{"formula": "clean Mo(110) compared with amorphous SiO2 with an OH density of 4.1 nm⁻²", "case": "initial uptake of MoCl5 after the inhibitor trichloro(propyl)silane (100 Pa; a full layer wherever it stays), under 10 Pa of precursor", "xc": "transition-state theory on r2SCAN+rVV10 (no better than guessing on published processes)", "remark": "this method missed its lab check on sticking probabilities; first steps on ideal surfaces, not a film's selectivity; one patch of a glass that a learned potential made; the limits are for a further step that takes 1 s or no time; the slab has a lower form; this approach missed its lab check on selectivity; uptake on Mo(110) is rough; uptake on SiO2 may be too low", "lower bound on the uptake rate on Mo(110) relative to that on SiO2 at 400 °C, as log10": 0.3, "upper bound on log10 of the uptake-rate ratio, Mo(110) to SiO2, at 400 °C": 1.8}